Simulation summary

BaMnF₆ (#166)
functional: HSE06 hybrid DFT
maximum local spin moment: 2.674 Bohr magnetons

Mg₄HfSnO₈ (#216), Bi_Sn defect, 1 out of 4
functional: DFT (PBEsol)
substitution energy E_sub: 2.4 eV